Calculated properties

- fluorinated rutile SnO2(110), with 9.3 F per nm², reaction Sn* + 4 F* + 4 H2(g) → Sn vacancy + SnH4(g) + 4 HF(g) at a top Sn atom (originally bonded to 5 O and 1 F), 1.29 nm² cell: HSE06-D3(BJ)//r2SCAN+rVV10 (remark: r2SCAN+rVV10 missed its lab check on which materials etch; sensitive to the slab's thickness; the last uptake includes an O atom's return to its site) overall reaction energy per atom removed 6.54 eV
- CaF2 (111), reaction Ca* + 2 F* + 2 C2H6(g) → Ca vacancy + Ca(C2H5)2(g) + 2 HF(g) at a top Ca atom (originally bonded to 7 F), simulation cell with a 1.52 nm² cross-section parallel to the surface: r2SCAN+rVV10 (remark: this method missed its lab check on which materials etch) overall reaction energy per atom removed 12.35 eV